First-principles data

Calculations on Cl_Si in orthorhombic zirconium disilicide [Cmcm] (4c silicon site, first neighbor another silicon atom 2.39 Å away) with PBEsol + defect scattering theory (remark: not checked against measurements) yield a residual resistivity in the dilute limit (averaged over directions) of 23.9 μΩ cm per at.%.
Calculations on v_Al in trigonal Ni₂Al₃ [P3̄m1] (Al site, Wyckoff position 2d) with LAK + defect scattering theory (remark: not checked against measurements) yield a residual resistivity in the dilute limit (averaged over directions) of 17.3 μΩ cm per at.%.
Calculations on Al_Si in orthorhombic titanium monosilicide [Pnma] with LAK + defect scattering theory (remark: not checked against measurements; only the initial slope, as a whole at.% may add far less) yield a residual resistivity in the dilute limit (averaged over directions) of 5.54 μΩ cm per at.%.
Calculations on Fᵢ in orthorhombic titanium disilicide [Cmcm] with PBEsol + defect scattering theory (remark: not checked against measurements) yield a residual resistivity in the dilute limit (averaged over directions) of 43.0 μΩ cm per at.%.